vdW-DF-cx run on Zr4LiC2Bi (space group #187) finished: theoretical band-gap energy = 0.00 eV
HLE16 run on CrRuP (space group #62), +0.8% (001) biaxial strain finished: theoretical band-gap energy = 0.00 eV
DFT-HSE06 run on KFeSe2 (space group #15), -1.5% (001) biaxial strain finished: theoretical band-gap energy = 1.96 eV
DFT-PBEsol run on SrCaAg2AsP (space group P-3m1), +3% biaxial strain in the (0001) plane finished: theoretical band-gap energy = 0.00 eV
DFT-r2SCAN run on Rb3MnO4 (space group #121), using the K3MnO4 cell parameters finished: theoretical band-gap energy = 1.84 eV
DFT-HSE06 run on RbLi2SbCl6 (space group R-3) finished: theoretical band-gap energy = 4.16 eV
DFT-HSE06 run on Y4LuSb5 (space group #87) finished: theoretical band-gap energy = 0.00 eV
HSE12 run on Pt3Ni2 (space group #2), in the ferromagnetic phase finished: theoretical band-gap energy = 0.00 eV
DFT-HSE06 run on cadmium selenate (space group #63) finished: theoretical band-gap energy = 3.94 eV
HSEsol run on La2GaAl2Ge (space group #187) finished: theoretical band-gap energy = 0.00 eV
DFT-HSE06 run on UPtSn (space group #189) finished: theoretical band-gap energy = 0.00 eV
sX-LDA run on In3GaP3As (space group #38) finished: theoretical band-gap energy = 0.52 eV
DFT-r2SCAN run on Mg2TiPb (space group P4/mmm) finished: theoretical band-gap energy = 0.00 eV
HISS run on carbon dioxide (space group #136), relaxed from P41212 finished: theoretical band-gap energy = 9.46 eV
rev-vdW-DF2 run on Li2WS4 (space group #121) finished: theoretical band-gap energy = 1.70 eV
DFT-HSE06 run on La2OsIrSi4 (space group #38) finished: theoretical band-gap energy = 0.00 eV
DFT-PBEsol run on MnHgF2 (space group #12), +3% (001) biaxial strain, out-of-plane dimension fixed (remark: doubtful) finished: theoretical band-gap energy = 0.45 eV
DFT-HSE06 run on MgTiO3 (space group Cmcm), on the lattice of MgSiO3 finished: theoretical band-gap energy = 3.05 eV; vs observed: unstrained MgTiO3 (geikielite, R-3): band gap 3.7 eV
DFT-r2SCAN run on scheelite-type lutetium orthovanadate, -1.2% (110) biaxial strain finished: theoretical band-gap energy = 2.83 eV; vs observed: unstrained LuVO4 (I41/amd): band gap 3.8 eV (single crystal)
DFT-HSE06 run on SrAsP2 (space group #2), using the BaAsP2 cell parameters finished: theoretical band-gap energy = 1.24 eV
DFT-HSE06 run on MnFePd2 (space group #139), using the TiFePd2 cell parameters finished: theoretical band-gap energy = 0.00 eV
DFT-r2SCAN run on ScRuAl5 (space group #123) finished: theoretical band-gap energy = 0.00 eV
DFT (LDA) run on Sn3WTe2S2Se4 (space group #6) finished: theoretical band-gap energy = 0.00 eV
r2SCAN+SOC run on TiWCu2Rh2 (space group #44) finished: theoretical band-gap energy = 0.00 eV